At the mBEEF level, neutral Cu in an interstitial position (Cu_i) in Y2ScN3 (#36) (36-site supercell, all Δμ = 0 relative to the elemental phases) (remark: doubtful: it includes the strain energy of another functional's geometry) shows a defect formation energy of 3.3 eV.

At the HSE06 level, a neutral Zr monovacancy (VZr) (7-fold site) in Zr2NiS4 (#8) (35-site supercell, all Δμ = 0 relative to the elemental phases) shows a defect formation energy of 7.0 eV.

At the HSE06 level, neutral antisite Mg on the Cd sublattice (MgCd) (site 3 of 3) in Mg3Cd3S5Te (#8) (36-site supercell, all Δμ = 0 relative to the elemental phases) (remark: doubtful: it includes the strain energy of another functional's geometry) shows a defect formation energy of -1.6 eV.

At the PBEsol level, a neutral H interstitial in PbSnSTe (P-1) (32-atom cell, from the pure elements) (remark: doubtful) shows a defect formation energy of 0.9 eV.

At the PBEsol level, a neutral O monovacancy (VO) (site 1 of 4) in Hf3WO8 (#3) (24-site supercell, all Δμ = 0 relative to the elemental phases) shows a defect formation energy of 5.5 eV.

At the r²SCAN level, neutral antisite Pd on the Zn sublattice (PdZn) (next to 1 Pd, 9 Zn and 2 Zr) in ZrPdZn11 (#2) (26-site supercell, all Δμ = 0 relative to the elemental phases) shows a defect formation energy of -0.7 eV.

At the LDA level, a neutral O interstitial (O_i) in Zr6Pb2O (#128) (36-site supercell, all Δμ = 0 relative to the elemental phases) (remark: doubtful: it includes the strain energy of another functional's geometry) shows a defect formation energy of -4.0 eV.

At the mBEEF level, a neutral Ir interstitial (Ir_i) in La2Ir4AsP3 (#115) (30-site supercell, all Δμ = 0 relative to the elemental phases) (remark: doubtful: it includes the strain energy of another functional's geometry) shows a defect formation energy of 1.7 eV.